orthorhombic Ta$_{4}$B$_{7}$P (space group Pmm2, no. 25) (middle pair) was studied in DFT-PBEsol (remark: doubtful), where its interaction energy of the pair (negative for attraction) equals -0.788 eV.
Within DFT-r2SCAN, In7PbO12 (space group P-1) (far pair) (remark: doubtful) is found to have an interaction energy of the pair (negative for attraction) of -0.429 eV.